Computed values

compound; case; method; remark; E_ads (negative for stable adsorption) [eV]
1,2,4-triazole adsorbed on α-cristobalite SiO2(101) with 4.9 single silanols per nm²; coverage 0.61 per nm², intact; RPBE-D3//r²SCAN+rVV10; the same calculation in r2SCAN+rVV10 missed its lab check; -0.99
H2O2 on an a-HfO2 surface with an OH density of 6.7 nm⁻²; adsorbed without dissociation, 0.84/nm²; ωB97M-V//r²SCAN+rVV10; "not checked against measurements; one small patch, and a learned potential made the glass"; -1.22